Si atom migration along the coincidence-matched Cu(111)/TiN(111) heterointerface with N-terminated TiN, 4:3 coincidence cell, rotation angle 30°, TiN strained by -2.4% and -2.4% by RPBE (remark: the same calculation in r2SCAN missed its lab check; an idealized interface) -> migration energy of the Si–vacancy pair on Cu sites along [-101] 0.66 eV, migration energy of the Si–vacancy pair on Cu sites along [1-21] 0.66 eV